Computed values

Crystal & Symmetry & Theory & Electronic dielectric permittivity ε$_{el}$ (r2SCAN meta-GGA) \\
\hline
Y$_2$HfO$_5$ & Cmcm, #63 & r2SCAN meta-GGA & 3.57 \\
Zn2GaO2N & Cmc21 & r2SCAN meta-GGA & 4.67 \\
Sr$_2$Bi$_2$Se$_5$ & P$\bar{3}$m1, #164 & r2SCAN meta-GGA & 9.54 \\
ordered GaSb$_{0.125}$As$_{0.875}$ & F$\bar{4}$3m, #216 & r2SCAN meta-GGA & 12.45 \\
BaPb3O4 & P-62c & r2SCAN meta-GGA & 5.47 \\
NaMg$_{30}$AlO$_{32}$ & P4/mmm, #123 & r2SCAN meta-GGA & 2.99 \\
β-hafnium molybdate & - & r2SCAN meta-GGA & 4.47 \\
Ag2ZnAlF7 & Imma & r2SCAN meta-GGA & 2.52 \\